rhombohedral Co$_{4}$Sn$_{6}$Te$_{3}$S$_{3}$ (R$\bar{3}$, #148) | r2SCAN meta-GGA | formation energy from the elements: -0.3 eV per atom
cubic Rb$_{2}$TaSbO$_{6}$ (Fm$\bar{3}$m, #225) | r2SCAN meta-GGA | formation energy from the elements: -2.2 eV per atom
monoclinic AgSn$_{2}$As$_{3}$ (Cc, #9) | r²SCAN+rVV10 | formation energy from the elements: 0.0 eV per atom
rhombohedral PdSe$_{5}$ (R$\bar{3}$, #148) | HSE06 hybrid DFT | formation energy from the elements: -0.1 eV per atom
Nb2PdTe6 (P-31m) | r²SCAN+rVV10 | formation energy from the elements: -0.3 eV per atom
trigonal Sc$_{2}$Ti$_{5}$Ge$_{2}$N$_{10}$ (P$\bar{3}$m1, #164) | r²SCAN+rVV10 | formation energy from the elements: -1.6 eV per atom
trigonal NiS$_{2}$O$_{6}$F$_{2}$ (P$\bar{3}$, #147) | r²SCAN+U+rVV10 | formation energy from the elements: -1.6 eV per atom
orthorhombic Li$_{6}$CaPb$_{2}$Bi (Immm, #71) | r2SCAN meta-GGA | formation energy from the elements: -0.4 eV per atom
rhombohedral La$_{4}$NiOs$_{6}$Pt (R$\bar{3}$m, #166) | r2SCAN meta-GGA | formation energy from the elements: -0.3 eV per atom
orthorhombic PbThTeO$_{6}$ (P2$_{1}$2$_{1}$2$_{1}$, #19) | r2SCAN meta-GGA | formation energy from the elements: -2.2 eV per atom
trigonal Cu$_{4}$Ge$_{2}$HI$_{4}$Cl (P$\bar{3}$m1, #164) | HSE06+D3 | formation energy from the elements: -0.3 eV per atom
triclinic KIr$_{3}$Te$_{8}$ (P$\bar{1}$, #2) | r2SCAN meta-GGA | formation energy from the elements: -0.4 eV per atom
cubic Au$_{3}$VTe$_{4}$ (P$\bar{4}$3m, #215) | r²SCAN+rVV10 | formation energy from the elements: -0.1 eV per atom
pyrochlore iron(III) fluoride | r²SCAN+U | formation energy from the elements: -2.6 eV per atom [experiment: FeF3 (R-3c): formation enthalpy -1041.8 kJ/mol (powder, 298.15 K, gas equilibrium measurements)]
orthorhombic CaHf$_{2}$N$_{3}$ (Pnma, #62) | r2SCAN meta-GGA | formation energy from the elements: -1.8 eV per atom
orthorhombic Sc$_{3}$Al$_{8}$Ge (Pmmm, #47), nonmagnetic calculation | r2SCAN meta-GGA | formation energy from the elements: -0.5 eV per atom
cubic MgRhBi (F$\bar{4}$3m, #216) | r²SCAN+rVV10 | formation energy from the elements: -0.3 eV per atom
NpO3 (R-3c) | r2SCAN meta-GGA | formation energy from the elements: -2.9 eV per atom
InW2O6 (Fm-3m) | r²SCAN+rVV10 | formation energy from the elements: -2.0 eV per atom
hexagonal Li$_{2}$PdSi (P6$_{3}$/mmc, #194) | r2SCAN meta-GGA | formation energy from the elements: -0.4 eV per atom
Bi3AsTe3 (P21/m) | r²SCAN+rVV10 | formation energy from the elements: -0.1 eV per atom
monoclinic CsRb$_{5}$BaSi$_{8}$O$_{20}$ (Cm, #8) | r2SCAN meta-GGA | formation energy from the elements: -2.8 eV per atom
hexagonal Cs$_{3}$TaO$_{4}$ (P6$_{3}$mc, #186) | PBE0 | formation energy from the elements: -2.3 eV per atom
orthorhombic BaTi$_{2}$O$_{3}$F$_{4}$ (Fmm2, #42) | r²SCANh | formation energy from the elements: -3.7 eV per atom